Task: estimate the GGA-PBEsol result for Y<sub>2</sub>BaS<sub>3</sub> in P-3m1.
Answer: atomic volume 23 Å³ per atom

Task: estimate the r²SCAN result for CsKMg2Sb2 in P4mm.
Answer: volumetric mass density 3.658 g/cm^3, average nearest-neighbor distance 3.194 angstrom, lattice parameter along the a axis 4.876 angstrom, lattice parameter c 8.861 angstrom and average distance from the Sb site to its 4 nearest neighbors 2.929 angstrom

Q: What does r2SCAN+D3(BJ)-ATM give for ordered CaZn<sub>1.5</sub>Cd<sub>0.5</sub>GaAl in C2 (remark: doubtful: it includes the strain energy of another functional's geometry)?
A: The ΔH<sub>mix</sub> relative to CaZn<sub>2</sub>GaAl (Imm2) and CaCd<sub>2</sub>GaAl (Imm2) is 13.29 meV atom⁻¹.

Q: What does SevenNet-0 (machine-learned potential) give for Nb<sub>3</sub>ZrC<sub>4</sub> in Pm-3m (remark: without LO-TO splitting)?
A: The highest optical phonon frequency at Γ is 571 cm-1.

Q: What does r²SCAN give for ordered ZnS<sub>0.5</sub>Se<sub>0.25</sub>Te<sub>0.25</sub> in P3m1?
A: The reciprocal of the direction-averaged inverse hole effective mass is 0.317 m_0.

Task: estimate the PBEsol0 result for ZnGaInO<sub>4</sub> in R3m (-1% uniaxial strain along [0001]).
Answer: calculated smallest direct gap 3.665 eV
In experiments on unstrained ZnGaInO4 (R-3m), the band gap is 3.5 eV (single crystal).

Q: What does GGA-PBEsol give for ordered EuCo<sub>2</sub>As<sub>0.5</sub>P<sub>1.5</sub> in Amm2 (remark: doubtful)?
A: The density of states N(E) averaged over approximately E<sub>F</sub> ± 0.2 eV is 1.126 states/eV per atom.

Q: What does LDA give for Pt<sub>4</sub>Ru in I4/m?
A: The density of states N(E) averaged over approximately E<sub>F</sub> ± 0.2 eV is 1.291 states/eV per atom.

Task: estimate the EAM (force field) result for alpha-Ti in P63/mmc (+2.4% biaxial strain in the (10-10) plane).
Answer: frequency of the lowest Γ-point optical mode (negative values denote imaginary frequencies) 129.1 cm-1

Q: What does HISS give for Ti2Al3 in C2/m?
A: The density of states N(E) averaged over approximately E<sub>F</sub> ± 0.2 eV is 0.523 states/eV per atom.

Q: What does LDA give for HfSe3 in P21/m (-1.5% uniaxial strain along [010]) (remark: doubtful: the gap is so narrow that the bands may be crossed or inverted)?
A: The calculated smallest direct gap is 0.384 eV.

Q: What does rVV10 give for VF<sub>2</sub>Cl<sub>2</sub> in P2/c (at 4.5 GPa)?
A: The net spin moment is 0.2 μB per atom.

Task: estimate the HSE result for ScCaTeSe in R3m.
Answer: density of states N(E) averaged over approximately E<sub>F</sub> ± 0.2 eV 0.430 states/eV per atom and average Fermi velocity 5.108 10⁵ m/s

Task: estimate the HSE result for SrO2 in Cmcm (-3% uniaxial strain along [100], other dimensions held).
Answer: calculated smallest direct gap 4.895 eV

Task: estimate the MACE-MPA-0 (machine-learned potential) result for ZnZr3N4 in I4/mmm.
Answer: atomic volume 12 Å³ per atom

Task: estimate the mBEEF result for ordered InSn<sub>0.5</sub>Ge<sub>0.5</sub>S<sub>2</sub> in P2/m (remark: doubtful: it includes the strain energy of another functional's geometry).
Answer: E<sub>f</sub> -0.3 eV/atom

Task: estimate the r2SCAN+SOC result for ordered InP<sub>0.5</sub>Sb<sub>0.5</sub> in R3m.
Answer: density of states N(E) averaged over approximately E<sub>F</sub> ± 0.2 eV 0.024 states/eV per atom

Q: What does LDA give for GaPbIO6 in P312?
A: The mean high-frequency relative permittivity is 4.556 and the n<sub>∞</sub> (orientational average) is 2.135.

Task: estimate the LDA result for ordered Sn<sub>0.125</sub>Ge<sub>0.125</sub>Si<sub>0.75</sub> in Pmm2 (+3% shear strain between [010] and [001]).
Answer: strain energy per atom 4.087 meV atom⁻¹ and τ 2.051 GPa

Q: What does optB88-vdW give for Ru<sub>2</sub>W<sub>2</sub>CN in Imm2?
A: The density of states N(E) averaged over approximately E<sub>F</sub> ± 0.2 eV is 0.644 states/eV per atom.

Q: What does HSE give for SrIrGe3 in I4mm?
A: The atomic volume is 20 Å³ per atom.

Q: What does r²SCAN give for IrTaO4 in I41md?
A: The E<sub>f</sub> is -2.1 eV/atom.

Task: estimate the r²SCAN result for GaZnBa in Imm2 (on the lattice of SrZnGa).
Answer: λ 0.927 and electronic mean free path ℓ at room temperature 4.339 nm

Task: estimate the r²SCAN result for MoNbN in P4/nmm (-1% biaxial strain in the (001) plane) (remark: without LO-TO splitting).
Answer: highest optical phonon frequency at Γ 575 cm-1

Q: What does SOGGA give for SnZrHf<sub>2</sub>Se<sub>4</sub>S<sub>4</sub> in C2/m (remark: doubtful: it includes the strain energy of another functional's geometry)?
A: The ΔH<sub>mix</sub> relative to Hf<sub>2</sub>ZrSnSe<sub>8</sub> (C2/m) and Hf<sub>2</sub>ZrSnS<sub>8</sub> (C2/m) is 8.199 meV atom⁻¹.

Task: estimate the optB86b-vdW result for YGe<sub>3</sub> in Cmcm (+2% uniaxial strain along [010], other dimensions held).
Answer: density of states N(E) averaged over approximately E<sub>F</sub> ± 0.2 eV 0.309 states/eV per atom

Q: What does r²SCAN give for Sn2GeSi in C2 (+2.4% uniaxial strain along [100])?
A: The lattice parameter along the a axis is 8.796 angstrom, the unit-cell parameter b is 8.586 angstrom, the lattice parameter c is 7.346 angstrom, the volumetric mass density is 5.008 g/cm^3, the average nearest-neighbor distance is 2.518 angstrom and the shortest Si–neighbor distance in the first coordination shell is 2.392 angstrom.

Task: estimate the HSE12+SOC result for Y2NBi in P4/nmm (+2% biaxial strain in the (110) plane).
Answer: density of states N(E) averaged over approximately E<sub>F</sub> ± 0.2 eV 0.025 states/eV per atom, strain energy per atom 10.46 meV atom⁻¹ and mean biaxial stress (tension positive) 3.448 GPa

Q: What does PET-OMat-S (machine-learned potential) give for Mg4Pt3AuAl2 in C2?
A: The atomic volume is 18 Å³ per atom.

Q: What does GGA-PBEsol give for ordered In<sub>0.25</sub>Ga<sub>0.75</sub>P<sub>0.5</sub>Sb<sub>0.5</sub> in Amm2?
A: The E<sub>f</sub> is -0.1 eV/atom.

Q: What does GGA-PBEsol give for Sc<sub>3</sub>Se<sub>2</sub>S in Immm (+2% uniaxial strain along [001])?
A: The frequency of the lowest Γ-point optical mode (negative values denote imaginary frequencies) is 83.59 cm-1.

Q: What does r2SCAN+D3(BJ) give for InScO<sub>3</sub> in Pnma?
A: The effective mass of electrons is 0.44 m_0.